DFT results

Compound & Space group & Case & Theory & Remark & Result \\
\hline
orthorhombic MnHgBeSe$_{3}$ & Imm2 & - & r2SCAN meta-GGA & not the ground state & formation energy -0.64 eV/atom \\
trigonal CaSrNI & P$\bar{3}$m1 & - & AM05 & doubtful & hole mass (harmonic mean over directions) 4.015 m_e \\
tetragonal Ga$_{2}$HgPdLa & I$\bar{4}$m2 & - & SevenNet-l3i5 (machine-learned potential) & - & elastic constant C44 12.18 GPa; Poisson's ratio (Hill average) 0.423; longitudinal speed of sound in a polycrystal 3.308 km/s; transverse speed of sound in a polycrystal 1.207 km/s; elastic Debye temperature 147.2 K \\
barium hexafluorostannate (BaSnF6) & #166 & ε_[11-20] = -1%, uniaxial & HSE06 hybrid DFT & - & computed smallest direct gap 7.609 eV; energy relative to the unstrained cell 0.262 meV/atom; uniaxial stress, positive in tension -0.544 GPa \\
orthorhombic ordered In$_{0.6}$Al$_{0.4}$P$_{0.8}$Sb$_{0.2}$ & Imm2 & - & DD-r2SCANH & - & computed band gap 1.42 eV \\
triclinic ordered CuAlTe$_{0.5}$Se$_{0.5}$S & P1 & - & r2SCAN+D3(BJ)-ATM & - & formation energy -0.77 eV/atom \\
MgZnSi2Sb3P & P1 & - & N12 & - & hole mass (harmonic mean over directions) 0.180 m_e; energy of mixing from MgZnSi2P4 and MgZnSi2Sb4 in the I-4 structure 25.21 meV/atom \\
tetragonal ordered Mg$_{0.25}$Zn$_{0.75}$ZrBi & I4mm & - & r2SCAN meta-GGA & - & volume 23.2 Å³/atom \\
trigonal RhMgKCl$_{6}$ & P312 & - & evGW0@PBEsol & - & computed smallest direct gap 4.485 eV \\
monoclinic CoTe$_{5}$ & P2/m & at 2 GPa & PBEsol+DMFT & - & computed band gap 0.00 eV \\
orthorhombic Fe$_{2}$Mn & Cmcm & +1.2% biaxial strain in the (100) plane & r2SCAN meta-GGA & - & density of states within about 0.2 eV of the Fermi level 1.171 states/eV per atom; energy relative to the unstrained cell 5.734 meV/atom; mean in-plane stress, positive in tension 7.311 GPa \\
hexagonal Hf$_{2}$S & P6$_{3}$/mmc & -0.75% biaxial strain in the (0001) plane & MS-B86bl & - & energy relative to the unstrained cell 1.793 meV/atom; mean in-plane stress, positive in tension -1.743 GPa \\
La2WN4 & Fddd & - & GGA-PBEsol & without LO-TO splitting & highest zone-center phonon 899 cm-1 \\
monoclinic PtPdBa$_{2}$H$_{8}$ & C2/m & - & SCAN+rVV10 & - & hole mass (harmonic mean over directions) 0.666 m_e \\
cubic TlLi$_{2}$P & Fm$\bar{3}$m & - & DFT-LDA & - & formation energy -0.38 eV/atom \\
orthorhombic ordered Mg$_{0.5}$Zn$_{0.5}$Se & Pmn2$_{1}$ & - & HSE06 hybrid DFT & - & volume 22.9 Å³/atom \\